At the r2SCAN+rVV10 level, the cubic GaN(110)/RuSi(110) interface shows a work of separation of 2.77 J/m², a shortest distance across of 1.73 Å and an interface dipole of -1.25 eV.